Simulation summary

At the r2SCAN meta-GGA level, NaSr2AcF8 (space group Pmmm) shows a distance between the nearest strontium and fluorine atoms of 2.38 Å, a distance between the nearest actinium and fluorine atoms of 2.46 Å and a distance between the nearest sodium and fluorine atoms of 2.53 Å.
According to r2SCAN meta-GGA, Ba6AgZn2 (space group Immm) has a nearest-neighbour spacing d(Zn–Zn) of 2.45 Å, a distance between the nearest barium and zinc atoms of 3.37 Å and a distance between the nearest barium and silver atoms of 3.51 Å.
According to r2SCAN meta-GGA, intermetallic CuGaAl (space group P4$_{2}$/mmc) has a distance between the nearest copper and aluminum atoms of 2.48 Å and a distance between the nearest copper and gallium atoms of 2.48 Å.
According to r2SCAN meta-GGA, intermetallic Sr$_{2}$Zn$_{5}$Ga$_{3}$ (space group P$\bar{4}$m2) has a distance between the nearest zinc and gallium atoms of 2.55 Å, a nearest-neighbour spacing d(Zn–Zn) of 2.55 Å, a nearest-neighbour spacing d(Ga–Ga) of 2.61 Å and a distance between the nearest strontium and gallium atoms of 3.31 Å.
According to r²SCAN+rVV10, Cs$_{2}$CdSnBr$_{6}$ (cesium cadmium tin bromide) (space group Fm$\bar{3}$m) has a distance between the nearest cadmium and bromine atoms of 2.75 Å, a distance between the nearest tin and bromine atoms of 2.89 Å and a distance between the nearest cesium and bromine atoms of 3.99 Å.
At the r²SCAN+U+rVV10 level, alpha-VO(HPO$_{4}$)·2H$_{2}$O shows a distance between the nearest hydrogen and oxygen atoms of 0.97 Å, a distance between the nearest phosphorus and oxygen atoms of 1.51 Å and a distance between the nearest vanadium and oxygen atoms of 1.63 Å.
At the r²SCAN+rVV10 level, K$_{2}$Ni$_{3}$Te$_{4}$ (potassium nickel telluride) (space group Fmmm) shows a distance between the nearest nickel and tellurium atoms of 2.49 Å and a distance between the nearest potassium and tellurium atoms of 3.67 Å.
According to r2SCAN meta-GGA, intermetallic La$_{2}$Pt$_{2}$Zn$_{15}$ (space group R$\bar{3}$m) has a nearest-neighbour spacing d(Zn–Zn) of 2.53 Å, a distance between the nearest platinum and zinc atoms of 2.70 Å and a distance between the nearest lanthanum and platinum atoms of 3.01 Å.